DFT results

tetragonal Sr2CaBiN (P4/mmm); r2SCAN and r2SCAN+rVV10; maximum polar LO phonon wavenumber 370 1/cm
triclinic KMn(SeO4)2 (P-1); r2SCAN and HSE06; maximum polar LO phonon wavenumber 975 1/cm
SrCaO2 (R-3m); r2SCAN meta-GGA; maximum polar LO phonon wavenumber 520 1/cm
monoclinic KLiMnO2 (C2/m); r2SCAN+U and HSE06; maximum polar LO phonon wavenumber 631 1/cm
orthorhombic Na2CoSe2 (Ibam); r2SCAN and HSE06; maximum polar LO phonon wavenumber 253 1/cm
monoclinic Ca2Nb3O8 (C2/m); PBEsol+U; maximum polar LO phonon wavenumber 763 1/cm
trigonal CsCu3S2 (P-3m1); r2SCAN and r2SCAN+rVV10; maximum polar LO phonon wavenumber 441 1/cm
monoclinic Na2Te2O5 (C2/c); r2SCAN meta-GGA; maximum polar LO phonon wavenumber 801 1/cm
monoclinic LaTaO4 (P21/c); r2SCAN meta-GGA; maximum polar LO phonon wavenumber 839 1/cm
orthorhombic KBaVO4 (Pnma); r2SCAN meta-GGA (remark: has imaginary modes); maximum polar LO phonon wavenumber 910 1/cm
orthorhombic MgZn2S3 (Cmc2_1); r2SCAN meta-GGA; maximum polar LO phonon wavenumber 393 1/cm
rhombohedral SrBiO3 (R3); r2SCAN meta-GGA; maximum polar LO phonon wavenumber 578 1/cm
CrW2Se2S4 (R3m); PBEsol+U; maximum polar LO phonon wavenumber 407 1/cm
Ba2Cd2As3 (C2/m); r2SCAN and r2SCAN+rVV10; maximum polar LO phonon wavenumber 192 1/cm
cubic Sr2AlVO6 (Fm-3m); r2SCAN meta-GGA; maximum polar LO phonon wavenumber 748 1/cm
orthorhombic RbTbCdTe3 (Cmcm); r2SCAN and r2SCAN+rVV10; maximum polar LO phonon wavenumber 173 1/cm
NaSi3BO8 (P-1); r2SCAN meta-GGA; maximum polar LO phonon wavenumber 1252 1/cm
orthorhombic CrF5 (Pbcm); r2SCAN+U+rVV10 and HSE06; maximum polar LO phonon wavenumber 861 1/cm
trigonal Sc2GaF9 (P-3m1); r2SCAN meta-GGA; maximum polar LO phonon wavenumber 686 1/cm
rhombohedral Sr3FeRhO6 (R-3c); r2SCAN+U and HSE06; maximum polar LO phonon wavenumber 640 1/cm
tetragonal KCoO2 (I-42d); r2SCAN+U and HSE06; maximum polar LO phonon wavenumber 753 1/cm
orthorhombic SrMgH4 (Cmc2_1); r2SCAN meta-GGA; maximum polar LO phonon wavenumber 1444 1/cm
monoclinic Ca3Cu3(AsO4)4 (P2_1/c); r2SCAN and HSE06; maximum polar LO phonon wavenumber 936 1/cm
rhombohedral ScCr(BO3)2 (R-3); r2SCAN+U and HSE06; maximum polar LO phonon wavenumber 1394 1/cm